Simulation summary

With r2SCAN, we obtain for Ti₄Sb₂N in Pbam an average Bader charge of Ti of 1.21 e, an average Bader charge of Sb of -1.42 e and an average Bader charge of N of -2.01 e.
With r2SCAN, we obtain for ThZrN₂Te in P2₁/m an average Bader charge of Th of 2.37 e, an average Bader charge of Zr of 2.27 e, an average Bader charge of N of -1.72 e and an average Bader charge of Te of -1.21 e.
Calculations on Rb₂Te in P6₃/mmc with r2SCAN+rVV10 yield an average Bader charge of Rb of 0.75 e and an average Bader charge of Te of -1.50 e.
With r2SCAN+rVV10, we obtain for Ba₇SrAu₃ in Cm an average Bader charge of Ba of 0.65 e, an average Bader charge of Sr of 0.77 e and an average Bader charge of Au of -1.76 e.
With r2SCAN, we obtain for Dy2Co3Si5 in Ibam an average Bader charge of Dy of 1.58 e, an average Bader charge of Co of -0.77 e and an average Bader charge of Si of -0.17 e.
Calculations on EuZn₂Si₂ in I4/mmm with r2SCAN yield an average Bader charge of Eu of 1.31 e, an average Bader charge of Zn of 0.05 e and an average Bader charge of Si of -0.70 e.
With r2SCAN+U+rVV10, we obtain for FeThCl₆ in C2/c an average Bader charge of Fe of 1.36 e, an average Bader charge of Th of 2.62 e and an average Bader charge of Cl of -0.66 e.
With r2SCAN, we obtain for CeOSe in P4/nmm an average Bader charge of Ce of 2.13 e, an average Bader charge of O of -1.22 e and an average Bader charge of Se of -0.91 e.